DFT results

Crystal & Symmetry & Case & Method & Remark & Electron band mass [m₀] \\
\hline
C5H5ClIN & P21/m & -2.25% uniaxial strain along [001], other dimensions held & r²SCAN+D4 & doubtful & 2.65 \\
hexagonal BN & - & +0.5% uniaxial strain along [1-100] & rev-vdW-DF2 & - & 0.52 \\
ordered W$_{0.75}$Mo$_{0.25}$S$_{2}$ & Imm2, orthorhombic & - & rev-vdW-DF2 & doubtful & 0.58 \\
CH$_{2}$ClI & Pna2$_{1}$, orthorhombic & - & rVV10 & - & 1.21 \\
AlAsO$_{4}$ & P1, triclinic & - & MGGAC & - & 0.71 \\
SnClI & Pnma, orthorhombic & - & r²SCAN+rVV10 & - & 0.48 \\
SbOBr & P4/nmm & +3% biaxial strain in the (001) plane & LDA (VWN) & - & 0.33 \\
AgC$_{6}$F$_{5}$ & Cmcm, orthorhombic & - & LDA & - & 1.43 \\
Ta$_{2}$SrK$_{2}$O$_{7}$ & I4/mmm, tetragonal & -3% uniaxial strain along [110], other dimensions held & r²SCAN & - & 0.45 \\
C20H28Se4 & P-1 & - & TM & - & 1.32 \\
monoclinic ZrO2 & P21/c & +4.5% shear strain between [100] and [010] & r²SCAN & doubtful: the k-points may have missed a band edge, or a crossing of bands & 1.62 \\
Hg$_{2}$Cs$_{2}$Se$_{3}$ & C2/m, monoclinic & - & HLE17 & - & 0.33 \\
PbMg$_{2}$Se$_{2}$Te & Cmc2$_{1}$, orthorhombic & on the lattice of Mg2CdSe2Te & HSE & - & 0.56 \\
C$_{3}$HClTe$_{3}$ & P2$_{1}$/c, monoclinic & at 6 GPa & HSE06+D3(BJ) & doubtful: the cell isn't fully relaxed & 0.66 \\
HfGeSi$_{2}$O$_{8}$ & I-4m2, tetragonal & - & GGA-PBEsol & - & 0.38 \\
BiSF & P6$_{3}$mc, hexagonal & on the lattice of BiSeF & LDA & - & 0.46 \\